Simulation summary

PBEsol on HSE06 geometries predicts that Ni at the Hf position in HfSiO4 (I41/amd) (charge -2, spin 1, about C2v symmetry, nucleus: Ni with 6 O at 2.07 to 2.20 Å, part of the defect and with the most spin) (remark: transition-metal guests' couplings missed their lab check; the orbital term is left out, and may be large) has a ⁶¹Ni anisotropic hyperfine coupling (A_∥ − A_iso)/2 of 5.21 MHz.

DD-PBE0 on HSE06 geometries predicts that Ni at the Ti position in tetragonal SrTiO3 (I4/mcm) (charge -1, spin 1/2, about C1 symmetry, nucleus: Ni with 6 O at 1.90 to 2.06 Å, part of the defect and with the most spin) (remark: transition-metal guests' couplings missed their lab check; some of the distortion may be the host's own; the orbital term is left out, and may be large) has a ⁶¹Ni anisotropic hyperfine coupling (A_∥ − A_iso)/2 of -71.8 MHz.